Simulation summary

formula, symmetry, system, functional, remark, energy relative to the unstrained cell [meV/atom]
4H-CSi, P6₃mc, "-1.5% biaxial strain parallel to (101̄0), zero out-of-plane strain", PBEsol, doubtful, 9.581